Task: estimate the DFT-HSE06 result for the H–N complex (H_i–N_O) in c-indium oxide (charge +1, spin 1/2, about C1 symmetry, nucleus: In with 5 O at 2.14 to 2.32 Å and 1 N at 2.15 Å, 2.15 Å from the atom with the most spin) (remark: this charge is never the stable one; the isotropic part lacks core polarization).
Answer: isotropic ¹¹⁵In hyperfine coupling a -199 MHz and axial ¹¹⁵In hyperfine coupling b (A∥ = a + 2b) -3.01 MHz

Task: estimate the RPBE on rescaled r2SCAN geometries result for a free-standing 1.73 nm thick (100) film of iridium (Fm-3m) (9 monolayers).
Answer: density of states at the Fermi level 0.972 states/(eV atom)

Q: What does DFT-r2SCAN give for an O vacancy holding one H (charge -1; with two electrons trapped on metals) in In-Ga-Zn oxide (amorphous, 2:3:1 metal atomic ratio) (remark: not checked against measurements; a learned potential made the glass; without the cell's charged background, about 0.2 eV higher per unit of positive charge; with the core hole its sign may differ; most sites may ionize in a larger cell; some sites include a lasting rearrangement of the glass; most sites are probably less stable than at charge +1)?
A: The initial-state O 1s binding-energy shift (averaged over the O within 4 Å of the defect, relative to the same atoms without it, mean over 6 sites) is -0.02 eV, the initial-state O 1s binding-energy shift (averaged over the O within 4 Å of the defect, relative to the same atoms without it, lowest of 6 sites) is -0.17 eV and the initial-state O 1s binding-energy shift (averaged over the O within 4 Å of the defect, relative to the same atoms without it, highest of 6 sites) is 0.12 eV.

Q: What does ωB97X-D3(BJ) give for gaseous OsOCl2⁺ (doublet, cation of: dichlorooxoosmium)?
A: The Os-O distance is 1.618 Å, the Os-Cl distance (center to ligand) is 2.130 Å, the Cl-Os-Cl angle is 118 degrees and the Cl-Os-O angle is 121 degrees.

Task: estimate the LC-ωPBE-D3(BJ)/SMD//B3LYP-D4 result for OH⁻ attack on the germanium model cluster GeH(GeH3)2-H in water with cleavage of the Ge–H bond (3 extra explicit H2O, [etchant] = 1 M, direct route, no adduct) (remark: this method missed its lab check; no saddle was found, so a constrained structure stands in for it).
Answer: Gibbs energy of the first transition state relative to the separated reactants (Ge-O forms and Ge-H breaks, 25 °C) 126.7 kJ/mol

Q: What does rev-vdW-DF2//r2SCAN+rVV10 give for the etch step *Hf + *OH + HF(g) → *Hf-F + H2O(g) (HF turning OH into H2O) on amorphous HfO2 slab with an areal density of 6.7 OH per nm² (1.19 nm² surface cell) (remark: not checked against measurements; one patch of a glass that a learned potential made)?
A: The adsorption energy before reaction (negative if bound) is -0.91 eV and the reaction energy (from the separated reactants to the separated products, at the best site found) is -0.72 eV.

Task: estimate the r2SCAN+rVV10//rev-vdW-DF2 result for CCCCC* → CCC* + C2* on Al-terminated Al3Ta(110) (remark: not checked against measurements).
Answer: reaction energy (each species adsorbed separately) -1.08 eV

Task: estimate the PBE0-D3(BJ)//ωB97X-D3(BJ) result for gaseous Ti(NH2) (name: amidotitanium) (remark: the doublet is spin-contaminated, so the true gap may differ much).
Answer: electronic energy of the doublet relative to the quartet 0.41 eV